Task: estimate the PBEsol result for PtS2Se2Sn (C2).
Answer: E_f -0.18 eV/atom

Q: What does OFR2 give for CeNiAl4 (Cmcm) (remark: doubtful: it includes the strain energy of another functional's geometry)?
A: The E_f is -0.54 eV/atom.

Task: estimate the r2SCAN result for Y4BiP3S4 (I-42m).
Answer: E_f -1.70 eV/atom

Q: What does LDA give for N2NaTa (I-42d) (remark: doubtful: it includes the strain energy of another functional's geometry)?
A: The E_f is -1.10 eV/atom.